We ran r2SCAN meta-GGA on HfMn$_{2}$C$_{2}$ in P$\bar{4}$2$_{1}$m and found that its volume is 11 Å³/atom.
We ran HSE06 hybrid DFT on Ba4CoO4S in P3m1 and found that its calculated band gap is 2.9 eV.
When the (100) GeO$_{2}$ surface in P2$_{1}$/c is calculated with r2SCAN meta-GGA, the surface energy is 1.5 J/m2.
When Cu$_{13}$Ta$_{4}$Ni$_{2}$WS$_{20}$ in P$\bar{4}$2m is calculated with r2SCAN+rVV10, the volume is 20 Å³/atom.
When In$_{12}$P$_{10}$S$_{3}$ in Cc is calculated with r2SCAN+rVV10, the density is 4.58 g/cm³, the energy above competing phases is 18 meV/atom and the cohesive energy is 3.48 eV/atom.
When the (211) Ba$_{4}$Mn$_{2}$TaSbO$_{11}$F surface in I4mm is calculated with r2SCAN meta-GGA, the surface energy is 1.0 J/m2.
When BaTiS3 (hexagonal, P63cm) is measured, the band gap is 0.3 eV (approximate value). When BaTiS$_{3}$ in Cmc2$_{1}$ is calculated with r2SCANh, the calculated band gap is 0.8 eV.
When ordered TiTa$_{0.5}$Nb$_{3.5}$Te$_{8}$ in P$\bar{6}$m2 is calculated with r2SCAN+rVV10, the density is 7.40 g/cm³, the energy above competing phases is 2 meV/atom, the cohesive energy is 4.68 eV/atom and the states at Fermi level is 0.37 per eV per atom.
When Fr$_{4}$RbAu$_{5}$ in I4/m is calculated with r2SCAN meta-GGA, the volume is 48 Å³/atom.
We ran r2SCAN meta-GGA on Mo2SiO5 in P63/mmc and found that its density is 5.83 g/cm³, its energy above competing phases is 415 meV/atom, its cohesive energy is 5.67 eV/atom and its states at Fermi level is 0.31 per eV per atom.
When SrIn$_{2}$WTe$_{6}$ in P1 is calculated with r2SCAN meta-GGA, the volume is 36 Å³/atom.
When the (001) Ba$_{2}$Sb surface in I4/mmm is calculated with r2SCAN+rVV10, the surface energy is 0.5 J/m2.
When Ba2MnF7 in P21/c is calculated with r2SCAN+U, the largest atomic moment is 3.27 μB, the magnetisation is 0.00 T and the lead of parallel spins over the best other order is -19 meV per magnetic atom.
When Cr$_{2}$RuSb$_{6}$ in P2$_{1}$/c is calculated with r2SCAN+rVV10, the density is 7.76 g/cm³, the energy above competing phases is 20 meV/atom, the cohesive energy is 3.58 eV/atom and the states at Fermi level is 0.07 per eV per atom.
We ran r2SCAN meta-GGA on the (010) β-MoB surface and found that its surface energy is 2.8 J/m2.
We ran r2SCAN+rVV10 on BiP$_{2}$O$_{6}$F in P2$_{1}$/c and found that its volume is 13 Å³/atom.
When Bi$_{2}$Sn$_{2}$O$_{5}$ in P$\bar{4}$m2 is calculated with r2SCAN+rVV10, the volume is 17 Å³/atom.
When Mg$_{2}$Cr$_{5}$C$_{3}$ in Pm is calculated with r2SCAN meta-GGA, the volume is 12 Å³/atom.
When ZnIn$_{2}$SiN$_{4}$ in I$\bar{4}$ is calculated with r2SCAN meta-GGA, the magnetic moment is 0.0 μB/atom.
When Nb$_{4}$Si in R$\bar{3}$ (no spin) is calculated with r2SCAN meta-GGA, the formation energy is -0.4 eV/atom.
We ran r2SCAN meta-GGA on YNiHgZn$_{3}$ in R3m and found that its volume is 16 Å³/atom.
We ran r2SCAN meta-GGA on Sr$_{3}$CoNbN$_{4}$ in C2/c and found that its calculated band gap is 0.0 eV.
We ran r2SCAN with spin-orbit coupling, self-consistent on CrPoI in P2$_{1}$/m and found that its self-consistent anisotropy constant K in r2SCAN is 5.55 MJ/m³ and its self-consistent anisotropy energy per magnetic atom in r2SCAN is 3.194 meV.
We ran r2SCAN meta-GGA on the (121) YFeRu surface in Imma and found that its surface energy is 1.8 J/m2.